r2SCAN+rVV10 gives a (010)-oriented surface of monoclinic Mo₂TiHfN₄ (No. 12) (7.2 Å thick film) a density of electronic states g(E) within roughly 0.2 eV on either side of the Fermi level of 0.497 states/eV per atom. r2SCAN gives a neutral Nb-on-Ru antisite in ZrNbRu2 (P4/mmm) (32-atom cell, from the pure elements) a ΔEf of 0.01 eV. r2SCAN predicts that a (010)-oriented surface of orthorhombic Al₃NiRh₂Zr₂Hf (No. 38) (12.1 Å thick film) has a density of electronic states g(E) within roughly 0.2 eV on either side of the Fermi level of 0.674 states/eV per atom. PBEsol gives the (110) surface of MnCu2Al Heusler alloy (Fm-3m) (4.1 Å film) a magnetization M of 1.03 μ_B/atom.